First-principles data

When an O atom (neighbours Ga at 1.85 Å (which has 4 O), Ga at 1.85 Å (4 O), In at 2.26 Å (5 O); 2.37 Å from the defect) at an O vacancy (charge +2; the missing O was bonded to 2 Ga and 1 Zn; nearest metals Ga at 2.1 Å, Ga at 2.7 Å, Zn at 2.7 Å, Ga at 3.4 Å and Zn at 3.9 Å) in amorphous InGaZnO4 (cooled at 270 K/ps) (1 eV broadening, energy scale calibrated to ZnO's measured peak) is calculated with LAK with a full core hole on r2SCAN geometries (remark: such values missed their lab check; a learned potential made the glass), the onset of the O K-edge absorption (where the cross-section reaches 0.25 Mb) is 532.27 eV, the centroid of the O K-edge absorption (over 528 to 548 eV) is 538.48 eV, the peak energy of the O K-edge absorption (1st of 2 peaks) is 534.0 eV and the peak energy of the O K-edge absorption (2nd of 2 peaks) is 539.1 eV.